Calculated properties

Calculations on magnesium cadmium zinc selenide (MgCdZnSe₃) [Imm2] with PBEsol yield a mh* (harmonic average over directions) of 0.298 m_0, a polycrystalline shear modulus in the Voigt-Reuss-Hill approximation of 18.21 GPa, an E_Hill of 49.13 GPa, a Poisson's ratio (Voigt–Reuss–Hill average) of 0.349 and a longitudinal sound speed in the polycrystalline material of 4.052 km/s.
Calculations on Na₂LiBa₃SbBi₂ [Amm2] with BEEF-vdW yield a mh* (harmonic average over directions) of 0.201 m_0 and a ΔE_mix vs. P6̄2m Na₃Ba₃SbBi₂ and P6̄2m Li₃Ba₃SbBi₂ of -0.494 meV atom⁻¹.